- CoSi (P213), free-standing 0.98 nm diameter [111] nanowire, 54 atoms per repeat, as Co27Si27, 300 K, current along the wire: r2SCAN (remark: not checked against measurements; partly reconstructed from the ideal cut; magnetic here, unlike the bulk, perhaps spuriously; the k-mesh may miscount a channel) ballistic conductance Gb with EF shifted by -0.2 eV 1.01 G₀, ballistic conductance Gb with EF shifted by -0.1 eV 0.767 G₀, ballistic conductance Gb with EF shifted by +0.1 eV 1.31 G₀, ballistic conductance Gb with EF shifted by +0.2 eV 1.61 G₀
- reaction 3/2 Zn(C2H5)2(g) + RuOF4(g) → Ru(s) + 3/2 ZnF2(g) + 1/2 CF2O(g) + 5/2 C2H6(g) + 1/2 CO(g): RPBE//rev-vdW-DF2 (remark: this method missed its lab check, putting depositions too far uphill) electronic energy of reaction -5.09 eV, ΔG at 200 °C with each gas at 1 bar -6.59 eV, ΔG at 300 °C with each gas at 1 bar -6.89 eV, ΔG at 400 °C with each gas at 1 bar -7.19 eV